According to LAK on r²SCAN geometries, GaAs (F-43m) with Y on 3.12% of the Ga sites (6.9×10²⁰ cm⁻³) (periodic array of neutral dopants, at the undoped r2SCAN lattice, no spin-orbit coupling) (remark: not checked against measurements) has a mean position above Ev of the Y d level in the conduction band of 2.41 eV, an E_min − E_VBM for the Y d level in the conduction band of 2.17 eV, an upper limit of the conduction-band Y d level above the valence band maximum (VBM) of 2.76 eV, an occupancy of the Y d level in the conduction band of 0.0 % and an Y character of the Y d level in the conduction band of 36 %.